[r2SCAN] Sc2Sn5 (space group Pmmn, No. 59): Sc 3d projected DOS at the Fermi level (states/eV per Sc atom) = 0.61, Sn 5s projected DOS at the Fermi level (states/eV per Sn atom) = 0.039, Sn 5p projected DOS at the Fermi level (states/eV per Sn atom) = 0.25
[r2SCAN] Ni3Ir2Pt2 (space group C2/m): Ni 3d projected DOS at the Fermi level (states/eV per Ni atom) = 1.28, Ir 5d projected DOS at the Fermi level (states/eV per Ir atom) = 1.13, Pt 5d projected DOS at the Fermi level (states/eV per Pt atom) = 0.67
[r2SCAN] Mg4Pd5Pt4 (space group I4/m, No. 87): Pd 4d projected DOS at the Fermi level (states/eV per Pd atom) = 0.55, Pt 5d projected DOS at the Fermi level (states/eV per Pt atom) = 0.61
[r2SCAN+U] Cr2O6Ta (space group P-31m, No. 162): Cr 3d projected DOS at the Fermi level (states/eV per Cr atom) = 1.09, Ta 5d projected DOS at the Fermi level (states/eV per Ta atom) = 0.050, O 2p projected DOS at the Fermi level (states/eV per O atom) = 0.35
[r2SCAN] Ca2Ni4SbAs3 (space group P-4m2): Ca 3d projected DOS at the Fermi level (states/eV per Ca atom) = 0.28, Ni 3d projected DOS at the Fermi level (states/eV per Ni atom) = 0.73, Sb 5s projected DOS at the Fermi level (states/eV per Sb atom) = 0.074, Sb 5p projected DOS at the Fermi level (states/eV per Sb atom) = 0.33, As 4s projected DOS at the Fermi level (states/eV per As atom) = 0.058, As 4p projected DOS at the Fermi level (states/eV per As atom) = 0.42
[r2SCAN] AlGeRu2 (space group P4/mmm, No. 123): Ru 4d projected DOS at the Fermi level (states/eV per Ru atom) = 0.78, Al 3p projected DOS at the Fermi level (states/eV per Al atom) = 0.096, Ge 4s projected DOS at the Fermi level (states/eV per Ge atom) = 0.050, Ge 4p projected DOS at the Fermi level (states/eV per Ge atom) = 0.10
[r2SCAN] Cr4HfTa (space group F-43m, No. 216): Hf 5d projected DOS at the Fermi level (states/eV per Hf atom) = 0.24, Ta 5d projected DOS at the Fermi level (states/eV per Ta atom) = 0.26, Cr 3d projected DOS at the Fermi level (states/eV per Cr atom) = 0.58
[r2SCAN+U] Ca6FeMn7O24Sr2 (space group Amm2, No. 38): Sr 4d projected DOS at the Fermi level (states/eV per Sr atom) = 0.003, Ca 3d projected DOS at the Fermi level (states/eV per Ca atom) = 0.004, Mn 3d projected DOS at the Fermi level (states/eV per Mn atom) = 0.015, Fe 3d projected DOS at the Fermi level (states/eV per Fe atom) = 0.14, O 2p projected DOS at the Fermi level (states/eV per O atom) = 0.12